DFT results

With DFT (r2SCAN), we obtain for the point defect Ti<sub>W</sub><sup>×</sup> in intermetallic Ti<sub>3</sub>WAl<sub>2</sub> (P4/mmm, tetragonal) (pure-element reservoirs, 24-atom supercell) a formation energy of 0.30 eV. With TM, we obtain for S<sub>4</sub>SeSr<sub>5</sub> (C2/m, monoclinic) a calculated smallest direct gap of 2.735 eV. With DFT (r2SCAN), we obtain for the point defect Pb<sub>Ga</sub> (site 1 of 2) in Ga<sub>2</sub>Ge<sub>3</sub>N<sub>8</sub>Zn<sub>3</sub> (Cmm2, orthorhombic) (1 in every 4 substituted) a density of states within about 0.4 eV of the Fermi level of 0.081 states/eV per atom. Calculations on the intermetallic ScAuZnAl (1 1 0) surface (F-43m, cubic) (d<sub>slab</sub> = 11.4 Å) with optB88-vdW yield a calculated band gap of 0.00 eV. Calculations on intermetallic TaNb<sub>2</sub>Mo<sub>7</sub>W (Cm, monoclinic) with DFT (r2SCAN) yield a volume of 16.2 Å³ per atom. Calculations on the point defect Cd<sub>Zn</sub> in ZnO (zinc oxide) (F-43m, cubic) (1 in every 16 substituted) with r2SCAN+rVV10 yield a substitution energy of 1.11 eV. Calculations on the In<sub>5</sub>N<sub>4</sub>P (11-20) surface (R3m, rhombohedral) (d<sub>slab</sub> = 7.2 Å) with DFT (PBEsol) yield a calculated smallest direct gap of 0.464 eV. Calculations on Sn<sub>2</sub>CdTe<sub>3</sub> (tin cadmium telluride) (Fmmm, orthorhombic) with DFT (PBEsol) yield a density of states within about 0.4 eV of the Fermi level of 0.245 states/eV per atom. Calculations on the point defect As<sub>Te</sub> (site 1 of 7) in STe<sub>7</sub>W<sub>4</sub> (P3m1, trigonal) (1 in every 28 substituted) with rVV10 (remark: doubtful) yield a net spin moment of the cell of 0.333 μB and a largest spin moment on one atom of 0.050 μB. Calculations on the point defect Nb<sub>W</sub> (site 3 of 3) in MoS<sub>2</sub>Te<sub>6</sub>W<sub>3</sub> (Pmm2, orthorhombic) (1 in every 6 substituted) with optB88-vdW yield a calculated gap between filled and empty levels of 0.000 eV. Calculations on Ga substituting for Si (site 5 of 6) in Ti3VSi8 (C2) (1 in 24) with DFT (PBEsol) yield a density of states within about 0.4 eV of the Fermi level of 0.365 states/eV per atom. Calculations on AgCuF<sub>6</sub> (silver copper fluoride) (R-3, rhombohedral) with DFT (PBEsol) yield a volume of 13.4 Å³ per atom. Calculations on Re substituting for Sr in SrSnO3 (Imma) (1 in 8) with MS-B86bl (remark: doubtful: the moment doesn't fit the electron count, so bands are partly filled on this k-mesh) yield a net spin moment of the cell of 3.963 μB and a largest spin moment on one atom of 3.137 μB. With r2SCAN+D3(BJ), we obtain for the point defect P<sub>S</sub> (site 1 of 3) in PtTa<sub>2</sub>S<sub>6</sub> (platinum tantalum sulfide) (C2/m, monoclinic) (1 in every 18 substituted) a density of states within about 0.4 eV of the Fermi level of 0.146 states/eV per atom. Calculations on the point defect V<sub>Cu</sub><sup>×</sup> in intermetallic BaSr<sub>2</sub>Cu (R3m, rhombohedral) (28-atom supercell) with hybrid DFT (HSE06) yield a density of states within about 0.4 eV of the Fermi level of 0.908 states/eV per atom. With DFT (r2SCAN), we obtain for the (001) surface of ScBiO3 (P21/c) (3.8 Å film) a surface energy of 0.49 J/m².